Computed values

r²SCAN predicts that tetragonal Ni9Co2Mn in I4/mmm, No. 139 (I4/mmm order with 56% unlike pairs) has a cell volume per atom of 10.8 Å³/atom. MS2 predicts that MgCd4S4Te in I-4m2 has an electron effective mass of 0.16 m0.